* C14H13F3O5 in P-1: r²SCAN+rVV10 m*_DOS (electrons) 6.5 mₑ, effective density of states in the conduction band at 300 K 4.2e+20 cm^-3, splitting between the lowest and second-lowest conduction bands 0.02 eV, mh* 17 mₑ, hole DOS effective mass 8.8 mₑ, NV (300 K) 6.6e+20 cm^-3
* trigonal ZnAgF6 in P-31c: DFT (r2SCAN) m*_DOS (electrons) 6.9 mₑ, effective density of states in the conduction band at 300 K 4.6e+20 cm^-3, energy distance to the next-lowest conduction band with the same spin orientation 0.00 eV, mh* 2.6 mₑ, hole DOS effective mass 3.3 mₑ, NV (300 K) 1.5e+20 cm^-3
* monoclinic gold(II) sulfate (AuSO4) in C2/c: DFT (r2SCAN) m*_DOS (electrons) 16 mₑ, effective density of states in the conduction band at 300 K 1.6e+21 cm^-3, energy distance to the next-lowest conduction band with the same spin orientation 1.99 eV, mh* 9.5 mₑ, hole DOS effective mass 11 mₑ, NV (300 K) 9.6e+20 cm^-3
* rhombohedral RuLa7Br12 in R-3: r²SCAN+rVV10 m*_DOS (electrons) 10 mₑ, effective density of states in the conduction band at 300 K 8.2e+20 cm^-3, energy distance to the next-lowest conduction band with the same spin orientation 0.00 eV, mh* 9.7 mₑ, hole DOS effective mass 8.2 mₑ, NV (300 K) 5.9e+20 cm^-3
* Tl2Y2Te3S in P3m1: r²SCAN+rVV10 m*_DOS (electrons) 2.9 mₑ, effective density of states in the conduction band at 300 K 1.3e+20 cm^-3, splitting between the lowest and second-lowest conduction bands 0.13 eV, mh* 0.28 mₑ, hole DOS effective mass 0.29 mₑ, NV (300 K) 3.9e+18 cm^-3
* Nb3SeI3Br3Cl in P3m1: r²SCAN+rVV10 m*_DOS (electrons) 3.7 mₑ, effective density of states in the conduction band at 300 K 1.8e+20 cm^-3, splitting between the lowest and second-lowest conduction bands 0.76 eV, mh* 7.8 mₑ, hole DOS effective mass 17 mₑ, NV (300 K) 1.8e+21 cm^-3
* rhombohedral PmLiS2 in R-3m: DFT (r2SCAN) m*_DOS (electrons) 1.2 mₑ, effective density of states in the conduction band at 300 K 3.2e+19 cm^-3, splitting between the lowest and second-lowest conduction bands 2.86 eV, mh* 0.96 mₑ, hole DOS effective mass 2.1 mₑ, NV (300 K) 7.4e+19 cm^-3
* triclinic MgMoO4·H2O in P-1: DFT (r2SCAN) m*_DOS (electrons) 6.9 mₑ, effective density of states in the conduction band at 300 K 4.6e+20 cm^-3, splitting between the lowest and second-lowest conduction bands 0.07 eV, mh* 11 mₑ, hole DOS effective mass 14 mₑ, NV (300 K) 1.3e+21 cm^-3
* NdCuW2O8 in P-1: DFT (r2SCAN) m*_DOS (electrons) 2.8 mₑ, effective density of states in the conduction band at 300 K 1.2e+20 cm^-3, splitting between the lowest and second-lowest conduction bands 0.53 eV, mh* 4.3 mₑ, hole DOS effective mass 4.1 mₑ, NV (300 K) 2.1e+20 cm^-3
* RbBaPaO4 in I4mm: DFT (r2SCAN) m*_DOS (electrons) 29 mₑ, effective density of states in the conduction band at 300 K 3.9e+21 cm^-3, splitting between the lowest and second-lowest conduction bands 0.22 eV, mh* 4.3 mₑ, hole DOS effective mass 6.1 mₑ, NV (300 K) 3.8e+20 cm^-3
* trigonal AlGaZnF6 in P312: DFT (r2SCAN) m*_DOS (electrons) 0.62 mₑ, effective density of states in the conduction band at 300 K 1.2e+19 cm^-3, splitting between the lowest and second-lowest conduction bands 1.58 eV, mh* 1.7 mₑ, hole DOS effective mass 2.6 mₑ, NV (300 K) 1e+20 cm^-3
* monoclinic C6H4Br2S in P21/c: r²SCAN+rVV10 m*_DOS (electrons) 8.4 mₑ, effective density of states in the conduction band at 300 K 6.1e+20 cm^-3, splitting between the lowest and second-lowest conduction bands 0.00 eV, mh* 2.6 mₑ, hole DOS effective mass 5.0 mₑ, NV (300 K) 2.8e+20 cm^-3
* Cs2GeS3 in C2/m: r²SCAN+rVV10 m*_DOS (electrons) 2.2 mₑ, effective density of states in the conduction band at 300 K 8.1e+19 cm^-3, splitting between the lowest and second-lowest conduction bands 0.45 eV, mh* 3.6 mₑ, hole DOS effective mass 3.5 mₑ, NV (300 K) 1.6e+20 cm^-3
* orthorhombic InAuLa2Te5 in Cmc21: r²SCAN+rVV10 m*_DOS (electrons) 0.28 mₑ, effective density of states in the conduction band at 300 K 3.7e+18 cm^-3, splitting between the lowest and second-lowest conduction bands 0.48 eV, mh* 0.82 mₑ, hole DOS effective mass 1.7 mₑ, NV (300 K) 5.7e+19 cm^-3
* rhombohedral CaCs2P2O6 in R-3m: DFT (r2SCAN) m*_DOS (electrons) 0.77 mₑ, effective density of states in the conduction band at 300 K 1.7e+19 cm^-3, splitting between the lowest and second-lowest conduction bands 0.11 eV, mh* 1.6 mₑ, hole DOS effective mass 1.8 mₑ, NV (300 K) 5.9e+19 cm^-3
* Zn3Ni2Mn4O12 in C2/c: r²SCAN+U m*_DOS (electrons) 0.36 mₑ, effective density of states in the conduction band at 300 K 5.5e+18 cm^-3, energy distance to the next-lowest conduction band with the same spin orientation 0.25 eV, ΔE from CBM to opposite-spin CBM 1.31 eV, mh* 6.4 mₑ, hole DOS effective mass 5.1 mₑ